Calculated properties

YScS4 (space group P-1, No. 2)
functional: r²SCAN
average distance between Sc and its 7 nearest neighbours: 2.686 Å